{"formula": "rutile VO2", "sg": "P42/mnm", "xc": "RPBE", "density of states N(E) averaged over approximately EF ± 0.2 eV [states/eV per atom]": 0.534, "spin polarization near EF [%]": 99.47, "maximum atom-resolved spin moment [μB]": 1.080}
{"formula": "HfN", "sg": "P63/mmc", "case": "-2% biaxial strain in the (0001) plane", "xc": "DFT (PBEsol)", "density of states N(E) averaged over approximately EF ± 0.2 eV [states/eV per atom]": 0.277}
{"formula": "cubic Ag3Ga", "sg": "Pm-3m", "xc": "DFT (PBEsol)", "density of states N(E) averaged over approximately EF ± 0.2 eV [states/eV per atom]": 0.308, "⟨vF⟩ [10⁵ m/s]": 11.48}
{"formula": "HfWN2", "sg": "P-6m2", "case": "+3% biaxial strain in the (0001) plane", "xc": "DFT (PBE)", "density of states N(E) averaged over approximately EF ± 0.2 eV [states/eV per atom]": 0.379, "⟨vF⟩ [10⁵ m/s]": 3.073}
{"formula": "orthorhombic CrNbO4", "sg": "Cmmm", "xc": "RPBE", "density of states N(E) averaged over approximately EF ± 0.2 eV [states/eV per atom]": 0.141, "spin polarization near EF [%]": 98.70, "maximum atom-resolved spin moment [μB]": 2.739}
{"formula": "rhombohedral Sn3Si5", "sg": "R3m", "xc": "DFT (PBE)", "remark": "doubtful", "density of states N(E) averaged over approximately EF ± 0.2 eV [states/eV per atom]": 0.023}
{"formula": "tetragonal SnZnO2", "sg": "P-4m2", "xc": "DFT (PBE)", "density of states N(E) averaged over approximately EF ± 0.2 eV [states/eV per atom]": 0.056}
{"formula": "monoclinic SbAl3N2P2", "sg": "Pm", "case": "external pressure of 20 GPa", "xc": "r²SCAN+rVV10", "density of states N(E) averaged over approximately EF ± 0.2 eV [states/eV per atom]": 0.124}
{"formula": "HfTi3Si4", "sg": "Pmmm", "case": "at 5 GPa", "xc": "DFT (LDA)", "density of states N(E) averaged over approximately EF ± 0.2 eV [states/eV per atom]": 0.477}
{"formula": "cubic La2FeTiO6", "sg": "Fm-3m", "xc": "DFT (PBEsol)", "density of states N(E) averaged over approximately EF ± 0.2 eV [states/eV per atom]": 0.260, "spin polarization near EF [%]": -92.50, "maximum atom-resolved spin moment [μB]": 3.356}
{"formula": "monoclinic RuRh", "sg": "C2", "case": "(010)-plane biaxial strain: +1%, cell clamped out of plane", "xc": "DFT (PBEsol)", "density of states N(E) averaged over approximately EF ± 0.2 eV [states/eV per atom]": 0.989, "strain energy [meV atom⁻¹]": 5.916, "mean biaxial stress (tension positive) [GPa]": 7.321}
{"formula": "orthorhombic PtAgCuAl", "sg": "Pmmm", "case": "uniaxially strained by -1% along [010]", "xc": "DFT (PBEsol)", "density of states N(E) averaged over approximately EF ± 0.2 eV [states/eV per atom]": 0.384, "⟨vF⟩ [10⁵ m/s]": 6.953, "strain energy [meV atom⁻¹]": 0.320, "longitudinal stress in uniaxial tension (+) or compression (−) [GPa]": -0.535}